We ran GGA-PBEsol on monoclinic PdNi2Ge2 (Pm) and found that its E_f is -0.38 eV/atom.
We ran r²SCAN on Ta5NbW6 (Immm) and found that its E_f is -0.09 eV/atom.
We ran r²SCAN on La2YGa3N6 (C2) and found that its E_f is -1.14 eV/atom.
We ran MACE-MPA-0 (machine-learned potential) on GaTaO4 (C2/m) and found that its E_f is -2.56 eV/atom.